Q: What does r²SCAN+rVV10 give for C₆H₁₈Cl₄P₂Re [P2₁/c]?
A: The abs(m_spin) on Re (SOC) is 1.66 Bohr magnetons and the total spin moment (SOC included) is 2.94 μB per formula unit.

Task: estimate the r²SCAN+rVV10 result for Rb3Cr2NpSe6 [C2/m].
Answer: abs(m_spin) on Cr (SOC) 3.11 Bohr magnetons, abs(m_spin) on Np (SOC) 3.43 Bohr magnetons and total spin moment (SOC included) 9.87 μB per formula unit

Q: What does r²SCAN+rVV10 give for Tl₃Sc₂PaTe₆ [C2/m]?
A: The abs(m_spin) on Sc (SOC) is 0.18 Bohr magnetons, the abs(m_spin) on Pa (SOC) is 1.15 Bohr magnetons and the total spin moment (SOC included) is 1.89 μB per formula unit.

Task: estimate the r²SCAN+rVV10 result for Sr₃Rh₄Bi₄ [I4̄3m].
Answer: abs(m_spin) on Rh (SOC) 0.34 Bohr magnetons and total spin moment (SOC included) 1.68 μB per formula unit

Task: estimate the DFT (r2SCAN) result for Co₅Pt [P6̄2m].
Answer: abs(m_spin) on Co (SOC) 1.95 Bohr magnetons, abs(m_spin) on Pt (SOC) 0.38 Bohr magnetons and total spin moment (SOC included) 9.40 μB per formula unit

Task: estimate the r²SCAN+U result for Fe₂IrO₆ [Pnnm].
Answer: abs(m_spin) on Fe (SOC) 3.85 Bohr magnetons and abs(m_spin) on Ir (SOC) 0.88 Bohr magnetons

Task: estimate the DFT (r2SCAN) result for NaCa3PtO6 [R-3c].
Answer: abs(m_spin) on Pt (SOC) 0.25 Bohr magnetons and total spin moment (SOC included) 0.76 μB per formula unit

Task: estimate the DFT (r2SCAN) result for FeNi₄Pt₃ [Immm].
Answer: abs(m_spin) on Fe (SOC) 3.38 Bohr magnetons, abs(m_spin) on Ni (SOC) 0.86 Bohr magnetons, abs(m_spin) on Pt (SOC) 0.39 Bohr magnetons and total spin moment (SOC included) 7.55 μB per formula unit

Q: What does DFT (r2SCAN) give for Gd5Pt3 [P63/mcm]?
A: The abs(m_spin) on Gd (SOC) is 7.17 Bohr magnetons and the total spin moment (SOC included) is 37.74 μB per formula unit.

Q: What does DFT (r2SCAN) give for Hf₃FeB₇ [Cmcm]?
A: The abs(m_spin) on Fe (SOC) is 1.18 Bohr magnetons.

Task: estimate the r²SCAN+U result for VSb2O5 [Pnma].
Answer: abs(m_spin) on V (SOC) 0.69 Bohr magnetons

Task: estimate the r²SCAN+U+rVV10 result for TlTiSnCl₆ [C2/c].
Answer: abs(m_spin) on Ti (SOC) 0.83 Bohr magnetons and total spin moment (SOC included) 1.00 μB per formula unit